r2SCAN meta-GGA predicts that Y3Rh2AgIn3 [P-62m] has an electron occupation of the 4d subshell per yttrium atom of 2.0, an yttrium 4d band centre (filled states only, Fermi level at zero) of -2.19 eV, an electron occupation of the 4d subshell per rhodium atom of 8.5, a rhodium 4d band centre (filled states only, Fermi level at zero) of -2.13 eV, an electron occupation of the 4d subshell per silver atom of 9.7 and a silver 4d band centre (filled states only, Fermi level at zero) of -5.62 eV.